Calculated properties

- perovskite SrTiO3 with 4 Sr replaced by Ba in a supercell of 8 formula units, one quasi-random cell, (111) film at -2% biaxial strain, space group Cc: DFT (PBEsol) (remark: not checked against measurements; for one orientation of the dopants) lowest optical phonon frequency at q = 0 (40-atom cell, no non-analytic correction) 92 cm⁻¹, maximum zone-center optical frequency ω_max for the 40-atom cell excluding LO-TO splitting 825 cm⁻¹
- a-In–Ga–Zn–O with cation ratio In:Ga:Zn = 1:3:2, Ga atom (bonded to 4 O; 2.96 Å from the defect) at an O vacancy with one H 3.6 Å away (charge -1; as H on metal; the missing O was bonded to 1 Ga and 3 Zn; the metals nearest to the vacant site are Zn at 1.2 Å, Ga at 1.6 Å, Zn at 2.4 Å, Ga at 3.0 Å and Ga at 3.5 Å): HSE06 on r²SCAN geometries (remark: such values missed their lab check; a learned potential made the glass; metals trap two of the electrons, and in HSE06 such forms are almost never as stable as charge +1) ⁷¹Ga C_Q 23.0 MHz
- O vacancy near the interface of monoclinic HfO2(001) on amorphous SiO2, 0.5 Å into the monoclinic HfO2 from interface 2, total charge 0, reaction: the O vacancy + H2 → 2 H on its cations: RPBE (remark: one path at one site in one model; the start is hardly a minimum; not checked against measurements) initial-state energy relative to the isolated neutral site and gas-phase H2 1.68 eV
- F⁻-induced Ge–N scission under aqueous conditions in the GeF3-NH2 cluster model of an oxidized germanium nitride surface, 3 further explicit waters, etchant at 1 mol/L, associative path: DLPNO-CCSD(T)/CBS//B3LYP-D4 plus ωB97M-V/SMD solvation (remark: this method missed its lab check) ΔG‡ at 25 °C (maximum rise in G from the reactants or any prior minimum) 65.5 kJ mol⁻¹, log10 of the Eyring rate constant per bond (s⁻¹) at 25 °C and 1 M etchant 1.3
- zinc-blende SiGe (space group F-43m), Mn on Si's site, an ordered alloy, charge 0, spin 3/2, about C3v symmetry, nucleus: Si with 4 Ge at 2.40 to 2.41 Å, 3.92 Å from the atom with the most spin, mean of 6 alike: DD-PBE0 on HSE06 geometries (remark: may be spin-contaminated; sensitive to the k-mesh) local spin population from Voronoi analysis -0.017 electrons
- monoclinic ZrO2 (space group P21/c), lanthanum at the zirconium position neighboring a vacant oxygen site, charge 0, spin 1/2, on the O site with 3 Zr at a mean 2.09 Å, about C1 symmetry, nucleus: O with 4 Zr at 2.16 to 2.31 Å, 5.65 Å from the atom with the most spin: DD-PBE0 on HSE06 geometries ¹⁷O A_iso -18.2 MHz, ¹⁷O dipolar hyperfine coupling T (A∥ = a_iso + 2T) -1.90 MHz, eQV_zz/h at the ¹⁷O nucleus -0.93 MHz, local spin population from Voronoi analysis 0.015 electrons
- product complex of the gas-phase abstraction SiH(N(CH3)2)3 + F → Si(N(CH3)2)3 + HF, doublet: PW6B95-D3(BJ)//ωB97X-D3(BJ) (remark: not checked against measurements) ΔH_298 with respect to the isolated reactants -208.9 kJ mol⁻¹
- hexagonal La2O3, iron at the lanthanum position, net spin 6 μB at charge +1 and 5 μB at charge 0: HISS (remark: the host also self-traps holes; such values missed their lab check) Eem^vert (h⁺ capture, initial q = 0) 0.11 eV, vertical hole photoionization energy of the defect in charge state +1 2.48 eV
- amorphous HfO2/amorphous Al2O3 heterostructure, O atom (bonded to 3 Al at 1.77 to 1.83 Å; 2.3 Å from the defect's centre; 3.7 Å into the amorphous Al2O3 from the interface) at an O vacancy (charge 0; 3.1 Å into the amorphous Al2O3 from the interface) in a stack: PBEsol ΔSCF on HSE06 geometries (remark: atoms' shifts narrowly missed their lab check; one small model of the interface) change in the same atom's O 1s binding energy on introducing the defect 0.01 eV, initial-state O 1s binding energy shift relative to the same atom in the defect-free structure 0.25 eV, screening part of the defect-induced O 1s core-level shift (same atom, with vs. without the defect) -0.24 eV
- (-111)-oriented monoclinic HfO2 after surface hydroxylation (2.3 × 10¹⁴ terminal and 2.3 × 10¹⁴ bridging OH groups/cm²), O atom (in C5O5W; bonded to C, and to Hf of the surface; one of 2 alike) of the adsorbed product of the step W(CO)6 → W(CO)5* + CO, coverage 0.76 per nm²: PBEsol ΔSCF on r²SCAN+rVV10 geometries (remark: its lab check passed, but had no case like this; the product may have lower forms) O 1s binding energy (referenced to the vacuum level of the adsorbate-free surface, calibrated to one measured line) 538.28 eV, XPS chemical shift of O 1s from the substrate component 2.93 eV
- P42/nmc tetragonal ZrO2 containing 6.25% strontium and 12.5% niobium on the metal sites, stress-free, one quasi-random Zr26Nb4Sr2O64 cell: DFT (r2SCAN) (remark: not checked against measurements; the tetragonal cell is distorted, and is tetragonal only on average) calculated Eg (counting any defect levels) 3.7 eV
- bare Pt(111) slab, C atom (bonded to H and 2 C, and to Pt of the surface; one of 5 alike) of intact adsorbed aniline, coverage 0.94 per nm²: r²SCAN ΔSCF on r²SCAN+rVV10 geometries (remark: its lab check passed, but had no case like this) binding energy of the C 1s photoemission line (zero at the Fermi level, calibrated using one measured line) 284.45 eV
- rutile SnO2, gallium at the tin position, net spin 2 μB at charge +1 and 1 μB at charge 0, in a metastable form at charge 0: HISS (remark: such barriers missed their lab check, and real ones can be far lower) classical barrier for electron capture at charge state +1 (configuration-coordinate diagram) 0.38 eV, Marcus activation energy for electron capture by the defect in charge state +1 0.38 eV, classical activation energy for hole capture at charge 0, from the CC diagram 0.02 eV, Marcus barrier for hole capture in charge state 0 0.02 eV
- amorphous In-Zn oxide (In:Zn = 1:2), O atom (bonded to 1 In and 3 Zn at 1.96 to 2.13 Å), defect-free, quenched sample 6: DFT (r2SCAN) (remark: such values missed their lab check; a learned potential made the glass) electric quadrupole coupling constant C_Q of the O-17 nucleus 3.52 MHz, asymmetry ηQ of the quadrupole coupling tensor 0.07
- wurtzite AlN, carbon at the nitrogen position neighboring silicon at the aluminum position, charge 0, Cs symmetry, atom: the defect's C, with 1 Si and 3 Al as neighbours: DFT (r2SCAN) Einstein frequency along the stiffest axis (all other atoms fixed) 855 cm⁻¹, middle principal Einstein frequency of the atom with the rest of the lattice held fixed 730 cm⁻¹, single-atom vibrational frequency in the softest direction with all other atoms frozen 704 cm⁻¹
- single In adatom on a WSe2 monolayer: r²SCAN+rVV10 (remark: this method missed its lab check on metal adatoms) adatom adsorption energy E_ads (gas-phase atom as zero, negative if bound) -0.912 eV